First-principles data

Within LAK, the (010) surface of HgZn3S4 (Cm) (5.8 Å film) is found to have a VBM depth below vacuum of 6.4 eV.